Calculated properties

We ran DFT (PBEsol) on orthorhombic PtNa2O2 (#71) (-1.2% biaxial strain in the (001) plane) and found that its hole effective mass (harmonic mean over directions) is 2.630 m_0.

When a 2D sheet of H4MgCdO4 (+1% biaxial strain in its plane) is calculated with DFT (PBE) (remark: doubtful), the hole effective mass (harmonic mean over directions) is 1.174 m_0.

When GaB3N2As2 (Pmm2) is calculated with rVV10 (remark: doubtful: the gap is so narrow that the bands may be inverted), the hole effective mass (harmonic mean over directions) is 0.355 m_0.

We ran DFT (PBEsol) on tetragonal ScGe2NbO8 (#82) (+2% uniaxial strain along [001]) (remark: doubtful) and found that its hole effective mass (harmonic mean over directions) is 1.481 m_0.

We ran DFT (PBE) on SnSi4C5 (P3m1) (+1.12% shear strain between [1-100] and [11-20]) and found that its hole effective mass (harmonic mean over directions) is 0.639 m_0, its energy relative to the unstrained structure is 0.727 meV atom⁻¹ and its tangential stress is 1.788 GPa.

When MgZn3O4 (Amm2) (-3.6% biaxial strain in the (010) plane) is calculated with DFT (PBEsol), the hole effective mass (harmonic mean over directions) is 0.623 m_0, the energy relative to the unstrained structure is 21.99 meV atom⁻¹ and the avg. in-plane stress (+ = tension) is -7.960 GPa.

When In3AlP4 (P-43m) (+2.4% biaxial strain in the (001) plane) is calculated with DFT (PBE), the hole effective mass (harmonic mean over directions) is 0.202 m_0 and the avg. in-plane stress (+ = tension) is 2.101 GPa.

We ran vdW-DF2 on Ga5AlP5As (Cm) (+0.5% biaxial strain in the (001) plane) and found that its hole effective mass (harmonic mean over directions) is 0.231 m_0.

When tetragonal SnTiCa2O6 (#87) is calculated with DFT (PBE) (remark: doubtful), the hole effective mass (harmonic mean over directions) is 2.181 m_0.

When monoclinic AsAl2BN4 (#8) is calculated with SCAN, the hole effective mass (harmonic mean over directions) is 1.021 m_0.

We ran r2SCAN meta-GGA on Pb2HfSnO6 (P4/mmm) (at 10 GPa) and found that its hole effective mass (harmonic mean over directions) is 0.505 m_0.

We ran mBJ on hexagonal GaInY2S6 (#187) (remark: doubtful) and found that its hole effective mass (harmonic mean over directions) is 0.890 m_0.